First-principles data

MgMnAl4Te8 (P-4) by r²SCAN => ρ 4.40 g/cm^3, signed distance to the hull of all other phases (positive above) 0 meV per atom, energy of cohesion 3.32 eV atom⁻¹
CuZn2AlTe4 (I-42m, No. 121) by r²SCAN => ρ 5.43 g/cm^3, signed distance to the hull of all other phases (positive above) 0 meV per atom, energy of cohesion 2.94 eV atom⁻¹
Hf4Ta2TlB8Bi (Imm2, No. 44) by r²SCAN => ρ 12.14 g/cm^3, signed distance to the hull of all other phases (positive above) 89 meV per atom, energy of cohesion 6.72 eV atom⁻¹, DOS at EF 0.25 per eV per atom
HgInPSe (Pmn21, No. 31) by r²SCAN => ρ 6.46 g/cm^3, signed distance to the hull of all other phases (positive above) 16 meV per atom, energy of cohesion 2.53 eV atom⁻¹
Ni3Rh2O6 (C2/m, No. 12) by r2SCAN+U => ρ 7.02 g/cm^3
ordered In1.5Ga0.5O3 (Ia-3, No. 206) by r²SCAN => ρ 6.91 g/cm^3, signed distance to the hull of all other phases (positive above) 39 meV per atom, energy of cohesion 4.58 eV atom⁻¹
Ba2GaV2O9 (P21/m) by r2SCAN+U => ρ 4.75 g/cm^3, signed distance to the hull of all other phases (positive above) 79 meV per atom
K8Mg7InOF23 (P4mm, No. 99) by r2SCAN+rVV10 => ρ 3.42 g/cm^3, signed distance to the hull of all other phases (positive above) 37 meV per atom, energy of cohesion 4.61 eV atom⁻¹